{"formula": "reaction Ru(chd)(CO)3* → Ru(CO)3* + chd* on Al-terminated RuAl(100) precovered with 16.1 H per nm²", "case": "1.61 nm² cell, chd: 1,3-cyclohexadiene", "xc": "harmonic transition-state theory on optB88-vdW//rev-vdW-DF2", "remark": "the same calculation in rev-vdW-DF2 missed its lab check on clean surfaces' barriers; a lower path may have been missed; only an estimate, as no saddle converged; may be too fast, as any rise to the separated fragments isn't counted", "200 °C forward rate constant, log10(k/s⁻¹)": 2.4, "300 °C forward rate constant, log10(k/s⁻¹)": 4.6, "400 °C forward rate constant, log10(k/s⁻¹)": 6.1, "common logarithm of the reaction probability per surface collision from the gas phase at 300 °C, layer blocking not included": 0.0}